DFT results

Ca3ZnN2O in P4/mmm, No. 123 / MACE-MPA-0+D3(BJ) (machine-learned potential) / wavenumber of the lowest-lying optical phonon at the Brillouin zone centre (negative if imaginary): 116.2 cm^-1
VNi in P4/nmm, No. 129 / LDA / near-Fermi-level density of states (DOS, window half-width ≈ 0.4 eV): 0.987 states/eV per atom